crystal, symmetry, case, method, conduction-band effective mass [mₑ]
KBe₂BO₃H₂, "R32, No. 155", -, SCAN, 0.73
YAlO2S, P4mm, -, DFT (r2SCAN), 0.49
Tl2CdTiS4, I-42m, -, TM, 0.33
Lu2S3, Pnma, "+2% uniaxial strain along [001], other dimensions held", DFT (PBEsol), 0.41